Within r2SCAN, naldrettite (Pd2Sb) (r2SCAN structure, axes a < c < b) is found to have a G/A (ballistic) across (001) of 0.257 ×10¹⁵ S/m², a G/A (ballistic) across (100) of 0.284 ×10¹⁵ S/m², a G/A (ballistic) across (010) of 0.260 ×10¹⁵ S/m², a G/A (ballistic) across (110) of 0.284 ×10¹⁵ S/m², a G/A (ballistic) across (101) of 0.279 ×10¹⁵ S/m² and a G/A (ballistic) across (011) of 0.261 ×10¹⁵ S/m².